DFT results

PbSnCa₆O₂ (Fm-3m, #225) / PBE (remark: doubtful) / shear modulus (Hill average): 43.30 GPa / Young's modulus (Hill average): 102.0 GPa / Poisson's ratio (Hill average): 0.178 / longitudinal speed of sound in a polycrystal: 5.050 km/s / transverse speed of sound in a polycrystal: 3.160 km/s / elastic Debye temperature: 364.8 K